Calculated properties

TbTmMgS$_{4}$ [Imma] by r²SCAN → energy of formation -2.19 eV/atom
C$_{14}$H$_{22}$N$_{8}$O$_{12}$ [P$\bar{1}$] by r2SCAN+rVV10 → electron mass (at 18° from the normal to the bc plane) 6.0 m_e, electron mass (at 10° from b) 15 m_e, electron mass (at 10° from the normal to the ab plane) 32 m_e
Pd2ZnSi2 [C2/m] by r²SCAN → nearest neighbours (Si–Si) 2.43 Å, nearest neighbours (Pd–Si) 2.45 Å, nearest neighbours (Pd–Zn) 2.60 Å
LaCoC$_{2}$ [Amm2] by r²SCAN → bulk modulus 155 GPa